First-principles data

Calculations on CeLuSb2 (R-3m) with r2SCAN (remark: the magnetic order is undecided) yield a largest atomic moment of 1.03 μB, a magnetisation of 0.00 T, a size of the spin polarisation at Fermi level of 0.00 % and a lead of parallel spins over the best other order of -2 meV per magnetic atom.

Calculations on Ir2Ga2Al (I4/mmm) with r2SCAN yield a density of 13.00 g/cm³, an energy above competing phases of 170 meV/atom, a cohesive energy of 5.25 eV/atom and a states at Fermi level of 0.42 per eV per atom.

Calculations on ordered MgSn0.5Si0.5P2 (I-4) with HSE06 yield a calculated band gap of 2.34 eV.

With r2SCAN+rVV10, we obtain for ZnAl2GeAs4 (I-42m) a magnetic moment of 0.00 μB per atom.

Calculations on MoInB (Cmmm) with r2SCAN yield a magnetic moment of 0.00 μB per atom.

Calculations on PrAlO3 (Pm-3m) with r2SCAN yield a density of 6.72 g/cm³ and an energy above competing phases of 11 meV/atom.

Calculations on CsY30N30 (C2/m) with r2SCAN+rVV10 yield a volume of 15.1 Å³ per atom.

With r2SCAN+D4, we obtain for YBiThTe2 (R3m) a shear modulus of 14 GPa and a Young's modulus of 35 GPa.

Calculations on tetragonal strontium molybdate(VI) with r2SCAN yield a density of 4.69 g/cm³, an energy above competing phases of -256 meV/atom and a cohesive energy of 5.90 eV/atom. When it is measured, the density is 4.662 g/cm³ (298 K).

Calculations on NaMgMoO4(OH) (Pnma) with HSE06 yield a volume of 12.4 Å³ per atom.

Calculations on Cs2Ag3Cu3Ge8Si6S24 (R3) with r2SCAN+rVV10 yield a shear modulus of 14 GPa and a Young's modulus of 37 GPa.

With r2SCAN+rVV10, we obtain for the (001) BaCuN surface (C2/c) a work function of 2.16 eV.

Calculations on InSbF6 (R-3) with r2SCAN+rVV10 yield a calculated band gap of 3.63 eV.

Calculations on Zr3Ge2O10 (I41/a) with r2SCAN yield a volume of 10.7 Å³ per atom.

With r2SCAN, we obtain for CaCu5-type SrCu5 (P6/mmm) a formation energy of -0.05 eV per atom.

With HSE06, we obtain for Ag2Hg4Ni3F30 (R-3) a calculated band gap of 3.12 eV.